## NpPO4F (P21/c, #14)
r2SCAN results
highest phonon frequency ω_max: 1181 cm-1
highest zone-center longitudinal optical phonon frequency: 1181 cm-1
average phonon wavenumber: 425 cm-1
ΘD from the first moment of the phonon DOS: 816 K
largest frequency gap in the phonon band structure: 288 cm-1
zero-point vibrational energy (ZPVE): 79.1 meV per atom

## Mg6Cu16Si7-type Ni16Zr6Ge7
r2SCAN results
highest phonon frequency ω_max: 311 cm-1
average phonon wavenumber: 186 cm-1
ΘD from the first moment of the phonon DOS: 358 K
largest frequency gap in the phonon band structure: 0 cm-1
zero-point vibrational energy (ZPVE): 34.7 meV per atom
specific heat at constant volume at 298 K: 0.337 J/(g K)

## CaGeSeO6 (P312, #149)
r2SCAN results
highest phonon frequency ω_max: 769 cm-1
highest zone-center longitudinal optical phonon frequency: 769 cm-1
average phonon wavenumber: 427 cm-1
ΘD from the first moment of the phonon DOS: 819 K
largest frequency gap in the phonon band structure: 36 cm-1
zero-point vibrational energy (ZPVE): 79.4 meV per atom

## ruthenium diselenide (RuSe2) (Pa-3, #205)
r2SCAN results
highest phonon frequency ω_max: 304 cm-1
highest zone-center longitudinal optical phonon frequency: 304 cm-1
average phonon wavenumber: 206 cm-1
ΘD from the first moment of the phonon DOS: 395 K
largest frequency gap in the phonon band structure: 0 cm-1
zero-point vibrational energy (ZPVE): 38.3 meV per atom

## InAg2Dy (Fm-3m, #225)
r2SCAN results
highest phonon frequency ω_max: 147 cm-1
average phonon wavenumber: 93 cm-1
ΘD from the first moment of the phonon DOS: 179 K
largest frequency gap in the phonon band structure: 0 cm-1
zero-point vibrational energy (ZPVE): 17.4 meV per atom
specific heat at constant volume at 298 K: 0.199 J/(g K)

## Na3InCl6 (P-31c)
r2SCAN+rVV10 results
highest phonon frequency ω_max: 294 cm-1
average phonon wavenumber: 155 cm-1
ΘD from the first moment of the phonon DOS: 297 K
largest frequency gap in the phonon band structure: 23 cm-1
zero-point vibrational energy (ZPVE): 28.8 meV per atom
specific heat at constant volume at 298 K: 0.596 J/(g K)

## AuCuS (Cmcm, #63)
r2SCAN results
highest phonon frequency ω_max: 400 cm-1
average phonon wavenumber: 173 cm-1
ΘD from the first moment of the phonon DOS: 333 K
largest frequency gap in the phonon band structure: 105 cm-1
zero-point vibrational energy (ZPVE): 32.3 meV per atom
specific heat at constant volume at 298 K: 0.235 J/(g K)

## BaBi2O6 (Fddd)
r2SCAN results
highest phonon frequency ω_max: 600 cm-1
average phonon wavenumber: 303 cm-1
ΘD from the first moment of the phonon DOS: 581 K
largest frequency gap in the phonon band structure: 71 cm-1
zero-point vibrational energy (ZPVE): 56.3 meV per atom
specific heat at constant volume at 298 K: 0.279 J/(g K)

## MnTi2SbO8 (Cmmm)
r2SCAN+U results
highest phonon frequency ω_max: 785 cm-1
average phonon wavenumber: 394 cm-1
ΘD from the first moment of the phonon DOS: 757 K
largest frequency gap in the phonon band structure: 0 cm-1
zero-point vibrational energy (ZPVE): 73.4 meV per atom
specific heat at constant volume at 298 K: 0.547 J/(g K)

## SrTaO3 (P4/mbm)
r2SCAN results
remark: has imaginary modes; may be too low, without LO-TO splitting
highest phonon frequency ω_max: 767 cm-1

## alpha-RuP4 (P21/c)
r2SCAN results
highest phonon frequency ω_max: 526 cm-1
average phonon wavenumber: 327 cm-1
ΘD from the first moment of the phonon DOS: 627 K
largest frequency gap in the phonon band structure: 15 cm-1
zero-point vibrational energy (ZPVE): 60.7 meV per atom
specific heat at constant volume at 298 K: 0.446 J/(g K)

## wolframite-type scandium tantalate
r2SCAN results
highest phonon frequency ω_max: 835 cm-1
highest zone-center longitudinal optical phonon frequency: 835 cm-1
average phonon wavenumber: 380 cm-1
ΘD from the first moment of the phonon DOS: 729 K
largest frequency gap in the phonon band structure: 0 cm-1
zero-point vibrational energy (ZPVE): 70.7 meV per atom